DFT results

alpha-NiS by B3LYP -> Ni spin moment 1.42 μ_B; vs lab value: ordered moment 1.5 μB (B8, for Ni, 0 K)
Ni₂VGa in Fm3̄m by RPBE -> Ni spin moment 0.00 μ_B, V spin moment 0.00 μ_B
hexagonal Ni₂P by vdW-DF-cx -> Ni spin moment 0.00 μ_B